Calculated properties

LAK + Landauer transport predicts that B occupying an interstitial site at the CsCl-type NiAl Σ5 (210)/[001] symmetric tilt grain boundary (2.73 solute atoms per nm²) (remark: the same calculation in r2SCAN missed its lab check on pure metals' clean boundaries; may not be converged) has a RA_doped − RA_clean of 0.082 fΩ m², an ASR (area-specific resistance) of 0.933 fΩ m², a mean probability of electron backscattering at the interface of 48.6 % and a Landauer–Büttiker conductance per unit area of 0.5212 ×10¹⁵ S/m².
LAK on r²SCAN geometries predicts that an In atom (neighbours O at 2.12, 2.14, 2.16, 2.16 and 2.43 Å; nearest metal Ga at 3.06 Å; 2.77 Å from the defect) at an O vacancy holding one H (charge 0; as H on metal; the missing O was bonded to 1 In, 1 Ga and 1 Zn; nearest metals Ga at 1.9 Å, In at 2.0 Å, Zn at 2.3 Å, In at 2.8 Å and Ga at 3.0 Å) in amorphous InGaZnO_x (In/Ga/Zn molar ratio 3/2/1) (remark: not checked against measurements; a learned potential made the glass; it may ionize in a larger cell; the isotropic part lacks core polarization; this form is never the stable one in HSE06) has an a_iso(¹¹⁵In) of 769 MHz, a ¹¹⁵In hyperfine coupling tensor principal component (smallest in magnitude) of 742 MHz, an A_mid(¹¹⁵In) (hyperfine principal value of intermediate magnitude) of 745 MHz and a largest-magnitude principal value of the ¹¹⁵In hyperfine tensor of 821 MHz.
optB88-vdW//rev-vdW-DF2 predicts that decomposition of adsorbed CHNH2 to adsorbed NH2 and adsorbed CH on the Ir(111) surface (remark: not checked against measurements) has a ΔE of reaction with adsorbates at infinite separation of -0.27 eV.
r²SCAN-D4//ωB97X-D3(BJ) gives the IrCl2⁻ + O dissociation channel of electron attachment to an isolated IrOCl2 molecule (remark: not checked against measurements) a thermodynamic threshold (T = 0 K) of 1.77 eV.
GGA-PBEsol gives CaGa (space group #63) (r2SCAN structure, axes a < c < b) (remark: the lattice has imaginary phonons at 295 K in one or more functionals) a vF (Fermi-surface average) of 5.91 ×10⁵ m/s.
r²SCAN+rVV10 gives the reaction 1/2 H2(g) → H(surface) on Si(111), with one H on each top Si atom, after adsorbing 3.5 H per nm² (1.15 nm² cell) (remark: this method missed its lab check on metals; a rebuilt layer, which a real surface needn't reach) an average ΔE of reaction over the coverage range from zero to the present coverage of 0.26 eV and an average reaction energy from 1.7 per nm² to this coverage of 0.22 eV.
GGA-PBEsol gives MgO:Be (rock salt, 1 Be_Mg in 16 f.u.) ((001) film at +1% biaxial strain, space group Cm) (remark: not checked against measurements) a frequency of the lowest optical mode at Γ in the 32-atom cell without LO-TO splitting of 186 cm-1 and a highest Γ-point optical phonon frequency (32-atom cell, without LO-TO splitting) of 694 cm-1.
r²SCAN+rVV10 predicts that Sc,F-codoped monoclinic Hf0.5Zr0.5O2 (P21/c) with Sc on 6.25% of cation sites and F on 3.12% of anion sites (stress-free, one quasi-random Hf15Zr15Sc2O62F2 cell) (remark: not checked against measurements) has a minimum pseudocubic lattice parameter of 5.115 angstrom, a second-longest pseudocubic lattice parameter of 5.197 angstrom and a longest edge of the pseudocubic cell of 5.283 angstrom.
PBE0-D3(BJ)/SMD//B3LYP-D4 with 12 explicit outer waters predicts that the aqueous equilibrium [Ti(C4H4O6)(OH)2(H2O)2] ⇌ [Ti(C4H3O6)(OH)2(H2O)]⁻ + H2O + H⁺ (ligand, in any protonation state: L-tartrate) (remark: the same calculation in ωB97M-V/SMD missed its lab check; the method's mean absolute error on like measurements is 2.2 log units) has a −log Ka at 25 °C of -0.4.
ωB97M-V//ωB97X-D3(BJ) gives the gas-phase ion-pair formation e⁻ + C6H5Br → C6H4Br⁺ (SMILES Brc1[c]cccc1) + H⁻ + e⁻ (parent molecule: bromobenzene) (remark: not checked against measurements) a thermodynamic threshold (T = 0 K) of 12.54 eV.
PBE0-D3(BJ)//ωB97X-D3(BJ) predicts that an intermediate of the gas-phase addition MoO2Cl2 + NH3 → Mo(NH2O)(OH)Cl2 (singlet, whose only reacting bonds are the old H-N and the new N-O) (remark: not checked against measurements) has a relative enthalpy at 298 K (vs. separated reactants) of 249.6 kJ mol⁻¹.
rev-vdW-DF2 predicts that the Mo(HBr)(NH2) adsorbate on the mixed molybdenum/nitrogen termination of beta-Mo2N(001) (remark: this method missed its lab check) has a reaction energy to form it from solid molybdenum and gaseous HBr, NH3 and H2 of -0.16 eV.
ωB97M-V/SMD//B3LYP-D4 gives the third transition state in the aqueous cleavage of the Si-O bond of Si(OH)-O at a corner of the prism Si6O9, on the edge between its two triangles, whose other corners bear H (a cluster model of SiO2) by HF (3 further explicit waters, etchant at 1 mol/L, associative path; at this point: Si-O breaks) a Wiberg bond order between the central Si and the leaving O of 0.27, a charge of the central Si in Knizia's intrinsic atomic orbital scheme of 1.94 e and a partial charge on the leaving oxygen from intrinsic atomic orbital analysis of -0.86 e.
DD-PBE0 on HSE06 geometries predicts that phosphorus at the silicon position complexed with a silicon vacancy defect (P(Si)–Vac(Si)) in 4H-silicon carbide (4H polytype, charge -1, spin 1, on the hexagonal site of Si and the quasi-cubic site of Si, about Cs symmetry, nucleus: Si with 4 C at 1.83 to 1.90 Å, 1.83 Å from the atom with the most spin, mean of 2 alike) (remark: the isotropic part lacks core polarization) has an isotropic hyperfine constant a(²⁹Si) of 13.4 MHz and an anisotropic part b of the silicon-29 hyperfine interaction (where A∥ = a + 2b) of 0.22 MHz.
r²SCAN with half a core hole gives an O atom (neighbours Ga at 1.80 Å (which has 4 O), Zn at 1.99 Å (4 O), In at 2.17 Å (5 O)) in amorphous InGaZnO4 of low density (5.53 g/cm³) (defect-free, quenched sample 4, 1 eV broadening, energy scale calibrated to ZnO's measured peak) (remark: such values missed their lab check; a learned potential made the glass) an O K-edge absorption onset at a cross section of 0.25 Mb of 531.65 eV, an O K-edge XAS centroid (528–548 eV) of 538.90 eV, a X-ray absorption peak energy Ep (O K edge, 1st of 3 peaks) of 534.2 eV, a position of the 2nd of 3 oxygen K-edge absorption peaks of 535.9 eV and an O K-edge XANES peak position (peak 3 of 3) of 539.3 eV.
transition-state theory on HSE06-D3(BJ)//r²SCAN+rVV10 gives the reaction [C2H5O]* + Ru(EtCp)2 → EtCp* + [C2H5O]Ru(EtCp) (Ru(EtCp)2 = bis(ethylcyclopentadienyl)ruthenium) at a full inhibitor layer of ethanol (bound by EtOH + OH* → C2H5O* + H2O; 5.6 per nm²) on Cu2O(100) with 5.6 bridging OH/nm² (model of native copper oxide) (1.43 nm² cell, gas at 10 Pa) (remark: not checked against measurements; from a constrained structure, not a true saddle; the final products' energy is unknown; with estimated vibrations) a log10 of the net rate per site in s⁻¹ at 150 °C, ignoring competing reactions of -66.9, a log10 of the net rate per site in s⁻¹ at 250 °C, ignoring competing reactions of -54.2 and a log10 of the net rate per site in s⁻¹ at 350 °C, ignoring competing reactions of -45.6.